Calculated properties

At the PBEsol ΔSCF on r2SCAN geometries level, Ga on Si's site next to vanadium (V, which isn't a vacancy) on Si's site in 4H-SiC [P63mc] (4H polytype, charge 0, on the Si site with 4 C at 1.89 to 1.90 Å and the Si site with 4 C at 1.88 to 1.89 Å, atom: V with 4 C at 1.87 to 1.94 Å, part of the defect) (remark: such values missed their lab check, which had only other elements; less sure, as charge may have moved towards the hole) shows a core-level V 2p binding-energy shift (relative to vanadium (V, which isn't a vacancy) on Si's site at charge +1) of -0.51 eV.